Computed values

At the PET-OMat-S (machine-learned potential) level, PbZn3Se2Te2 [R3m] (remark: without LO-TO splitting) shows a highest optical phonon frequency at Γ of 219 cm^-1.

According to DFT (PBEsol), Zn2CdMgO4 [P3m1] (+0.75% uniaxial strain along [11-20]) has a cell volume per atom of 12.9 Å^3/atom.